First-principles data

r2SCAN+SOC predicts that the (1 0 0) facet of SrPtCuAs2 (strontium platinum copper arsenide) (P4/nmm) (4.3 Å film) (remark: doubtful: it includes the strain energy of another functional's geometry) has a surface energy of 0.75 J/m2.